bare W(110) versus amorphous SiO2 with 4.1 OH per nm², initial uptake of tetraisopropoxohafnium after the inhibitor (dimethylamino)trimethylsilane (100 Pa; a full layer wherever it stays), precursor at 10 Pa by transition-state theory on r2SCAN+rVV10 (no better than guessing on published processes) (remark: this method missed its lab check on sticking probabilities; first steps on ideal surfaces, not a film's selectivity; one patch of a glass that a learned potential made; the slab has a lower form; this approach missed its lab check on selectivity; uptake on SiO2 may be too high; uptake on W(110) may be too high) → log10 of the W(110)/SiO₂ uptake rate ratio at 150 °C 0.5, log10 of the W(110)/SiO₂ uptake rate ratio at 250 °C 0.4